Computed values

r2SCAN gives GaN (P63mc) with Sb on 2.78% of the N sites (1.2×10²¹ cm⁻³) (periodic array of neutral dopants, at the undoped r2SCAN lattice, no spin-orbit coupling) (remark: not checked against measurements) a calculated mean energy of the Sb p level in the gap (above the valence band edge) of 0.82 eV, a calculated bottom of the Sb p level in the gap (above the valence band edge) of 0.37 eV, a calculated top of the Sb p level in the gap (above the valence band edge) of 1.29 eV, a filling of the Sb p level in the gap of 100 % and a share on Sb of the Sb p level in the gap of 37 %.